[DFT (r2SCAN)] Mg5ZnN4 in Pmmn: bulk-to-shear modulus ratio = 1.83, longitudinal sound velocity = 7.99 km s⁻¹, transverse acoustic velocity = 4.50 km s⁻¹, mean sound velocity v_m = 5.00 km s⁻¹, θ_D = 648 K, theoretical minimum κ_L = 1.8 W/(m K)
[hybrid DFT (HSE06)] Nb4H3Se2S6 in P-6m2: magnitude of the largest Nb magnetic moment within atomic spheres = 0.50 μB
[DFT (r2SCAN)] Ac5As2O10Cl in C2/m: electron effective mass m_e* at 21° to [101] = 0.77 m_0, electron effective mass m_e* along the b direction = 0.82 m_0, conduction-band effective mass along the [10−1] axis = 0.84 m_0
[DFT (r2SCAN)] defect stannite zinc selenogallate in I-42m: V/N = 24.1 Å^3/atom
[DFT (r2SCAN)] V2Ni9Zn in P4/mmm: elastic shear modulus = 110 GPa, modulus of elasticity = 283 GPa, Poisson's ratio = 0.29, crystallographic density D_x = 8.85 g/cm3, bulk modulus = 224 GPa, universal elastic anisotropy (A_U) = 0.68
[DFT (r2SCAN)] Y2Ir4GaGe3 in P-4m2: reflectivity (450 nm) = 47 %, reflectivity (550 nm) = 48 %, reflectivity (633 nm) = 53 %, reflectivity (650 nm) = 54 %
[r2SCAN+rVV10] C8H8O6Zn in C2/c: B_0 = 29 GPa
[r2SCAN+rVV10 shifted to the HSE06 gap] C11H12N4 in P-1: refractive index for 589 nm light polarised at an angle of 18° to the a-axis = 1.54, n(589 nm) at 45° from the b axis = 1.98, n at 589 nm along the indicatrix axis 47° from the crystallographic c axis = 2.37